Computed values

r²SCAN+rVV10 run on Rb₈I₃Br₄ in C2/m finished: number of electrons outside the atoms per formula unit = 0.49
GW (G0W0 from r²SCAN) run on PbPo in Fm-3m finished: calculated Eg^dir = 0.71 eV, VBM quasiparticle weight Z = 0.77, QP weight at the CBM = 0.78
r2SCAN run on Na2PbNpF8 in Pmmm finished: volume = 14.8 Å^3/atom
r2SCAN run on calcium magnesium platinum germanide (CaMgPt₂Ge₂) in P-3m1 finished: ρλ product along the least favorable axis = 29.7 ×10⁻¹⁶ Ω m²
r²SCAN+rVV10 run on CrTeI in Pmmn (remark: metallic, and in good metals electrons carry most of the heat) finished: Pugh's ratio B/G = 1.40, longitudinal elastic wave velocity (vl) = 2.94 km/s, transverse elastic wave velocity vt = 1.78 km/s, average sound speed v_avg = 1.97 km/s, Debye temperature = 188 K, lower limit of lattice thermal conductivity = 0.37 W/m·K
r²SCAN+rVV10 run on C32H30N10O4S2 in P-1 finished: hole mass mh at 6° off the b-axis = 14 m_e, effective mass of holes at 20° to the ab-plane normal = 32 m_e
r²SCAN+rVV10 run on C₁₄H₈CuN₄S₂ in C2/c finished: distance between the nearest carbon and hydrogen atoms = 1.08 angstrom, distance between the nearest carbon and nitrogen atoms = 1.18 angstrom, smallest carbon–carbon separation d_min = 1.36 angstrom, distance between the nearest carbon and sulfur atoms = 1.62 angstrom, distance between the nearest copper and nitrogen atoms = 1.93 angstrom
r2SCAN run on SrSc₂In₉ intermetallic in P4/mmm finished: 450 nm reflectance = 64 %, 550 nm reflectance = 71 %, 633 nm reflectance = 74 %, 650 nm reflectance = 74 %
r2SCAN run on chromium nickel antimonide (CrNi₉Sb₂) in P4/mmm finished: magnetic moment = 0.29 μB per atom
r²SCAN+rVV10 shifted to the HSE06 gap run on LaCeH2Cl4 in P-6m2 finished: ordinary index no at 589 nm (E ⊥ c) = 1.84, refractive index along the c axis at 589 nm = 1.73
r2SCAN run on FeRh₂Zn intermetallic in P4/mmm finished: interband part of Im ε(ω) at a photon energy of 3 eV = 18, interband part of Im ε(ω) at a photon energy of 5 eV = 6.1
r2SCAN run on calcium zinc aluminum oxide (Ca₃ZnAl₄O₁₀) in Pca2₁ finished: conduction-band density-of-states effective mass = 0.45 m_e, CB effective density of states at room temperature = 7.6e+18 per cm³, E_CB2 − E_CB1 = 0.47 eV, hole eff. mass = 7.8 m_e, m*_DOS,h = 11 m_e, VB effective density of states at room temperature = 8.8e+20 per cm³
r²SCAN+U+rVV10 run on thulium chromium chloride (TmCrCl₆) in C2 finished: hole effective mass at 5° from [101] = 1.9 m_e, hole effective mass at 3° from [10−1] = 4.8 m_e, mh* along b = 14 m_e
r2SCAN run on calcium copper arsenide (Ca₂Cu₂As₃) in Cmcm finished: interband part of Im ε(ω) at a photon energy of 3 eV = 12, interband part of Im ε(ω) at a photon energy of 5 eV = 8.5
r2SCAN run on CeZnGa intermetallic in P6₃/mmc finished: CIE 1976 lightness = 78, CIELAB a* = -5, CIELAB b* = 15, C* (CIELAB color) = 16
r²SCAN+rVV10 run on rubidium thallium lanthanum chloride (Rb₂TlLaCl₆) in P2₁/c finished: volume = 33.9 Å^3/atom